Simulation summary

Crystal  Symmetry  Case  Functional  Remark  Result
SiC  P63mc  Cr_Si at a 30° Si-core Shockley partial on the (0001) basal plane, 4H polytype, Burgers vector 1/3⟨1-100⟩, line along ⟨11-20⟩, glide plane (0001), core structure: glide set, with its core atoms paired along the line, one defect per 12.3 Å of line  r²SCAN  not checked against measurements  Fermi level above the bulk VBM at which the defect at the core changes between charge states 0 and -1 1.76 eV; Fermi level above the bulk VBM at which the defect in the bulk changes between charge states 0 and -1 2.19 eV
Si  Fd-3m  Fe_i at the core of the vacancy-type Frank partial dislocation, Burgers vector 1/3⟨111⟩, line along ⟨110⟩, fault plane (111), core structure: 5/7 ring, with every atom fourfold, one defect per 15.4 Å of line  r²SCAN  not checked against measurements  Fermi level above the bulk VBM at which the defect in the bulk changes between charge states +1 and 0 0.15 eV